Crystal, System, Functional, Remark, Result
baddeleyite-type hafnium(IV) oxide, "O interstitial, charge -1, spin 1/2, about C1 symmetry, nucleus: Hf with 8 O at 2.06 to 2.31 Å, 2.1 Å from the atom with the most spin", HSE06, this charge is never the stable one, net spin on the atom (in its Voronoi cell) -0.016 electrons; net s spin on the atom (in its PAW sphere) -0.001 electrons; net p spin on the atom (in its PAW sphere) -0.001 electrons; net d spin on the atom (in its PAW sphere) -0.016 electrons
amorphous InGaZnO4 of low density (5.24 g/cm³), "Ga atom (bonded to 4 O; 3.53 Å from the defect) at an O vacancy (charge +2; the missing O was bonded to 1 Ga and 2 Zn; nearest metals Zn at 1.9 Å, Zn at 2.0 Å, Ga at 2.2 Å, Zn at 3.3 Å and Ga at 3.5 Å)", r2SCAN, "not checked against measurements; a learned potential made the glass; without the cell's charged background, about 0.2 eV higher per unit of positive charge; with the core hole its sign may differ", initial-state Ga 1s binding-energy shift (relative to its element's mean in the defect-free film) 0.46 eV; initial-state Ga 1s binding-energy shift (relative to the same atom without the defect) 0.63 eV